When MgV4S8 in F-43m is calculated with r2SCAN, the formation energy from the elements is -1.21 eV per atom. When LaRh2Ga2 in P4/nmm is calculated with r2SCAN, the mean Bader basin volume V_Bader of La is 21.2 Å3, the mean Bader basin volume V_Bader of Rh is 21.4 Å3 and the mean Bader basin volume V_Bader of Ga is 15.1 Å3. When TiTaPdAu in P4mm is calculated with r2SCAN, the occupation n_5d per Au atom is 9.5 and the centroid of the occupied Au 5d PDOS (E_F = 0) is -5.35 eV. When AuHgAg2Cl6 in P1, #1 is calculated with r²SCAN+rVV10, the net magnetization is 0.00 μ_B/atom. We ran r2SCAN on Pt4Mg7Y3 in C2/m, #12 and found that its electronic density of states at the Fermi level N(E_F) is 0.54 per eV per atom. When Sn4Te3S in Pmn21 is calculated with r²SCAN+rVV10, the formation energy from the elements is -0.29 eV per atom. We ran r²SCAN+U shifted to the HSE06 gap on URa2O4 in Pbam, #55 and found that its a-axis refractive index at 589 nm is 2.20, its refractive index along the b axis at 589 nm is 2.05 and its n_c(589 nm) is 2.11. When Rh5CsSe8 in C2/m, #12 is calculated with HSE06, the calculated E_g^dir is 1.29 eV and the calculated E_g^SOC is 0.79 eV.